DFT results

| compound | space group | functional | relative permittivity εr (electronic contribution, averaged over directions) | direction-averaged n(0) |
|---|---|---|---|---|
| K5AuIBr3 | Cm | GGA-PBEsol | 2.945 | 1.716 |